Crystal; Case; Functional; Remark; ⁶⁹Ga isotropic hyperfine coupling constant [MHz]; ⁶⁹Ga principal HFCC (smallest in magnitude) [MHz]; ⁶⁹Ga hyperfine coupling A_yy (intermediate-magnitude principal value) [MHz]; Largest-magnitude ⁶⁹Ga A-tensor principal component [MHz]
amorphous Ga2O3; "Ga atom (neighbours O at 1.86, 1.86, 1.88 and 1.92 Å; nearest metal Ga at 2.81 Å; 2.28 Å from the defect) at an O vacancy (charge +1; the missing O was bonded to 3 Ga; nearest metals Ga at 1.9 Å, Ga at 2.3 Å, Ga at 2.9 Å, Ga at 3.2 Å and Ga at 3.5 Å)"; HSE06 on r²SCAN geometries; "not checked against measurements; a learned potential made the glass; this method's Ga and In couplings were 30 to 70% too small in two measured radicals; the isotropic part lacks core polarization; this form is never the stable one in HSE06"; 18.0; 13.8; 15.3; 24.8
amorphous InGaZnO4 of low density (5.24 g/cm³); "Ga atom (neighbours O at 1.80, 1.82, 1.91 and 1.92 Å; nearest metal In at 3.10 Å; 4.67 Å from the defect) at an O vacancy (charge +1; the missing O was bonded to 1 In, 1 Ga and 2 Zn; nearest metals In at 1.9 Å, Zn at 2.3 Å, Zn at 2.4 Å, Ga at 2.7 Å and Zn at 3.6 Å)"; HSE06 on r²SCAN geometries; "not checked against measurements; a learned potential made the glass; this method's Ga and In couplings were 30 to 70% too small in two measured radicals; the isotropic part lacks core polarization; this form is never the stable one in HSE06"; 85.6; 82.3; 82.7; 91.9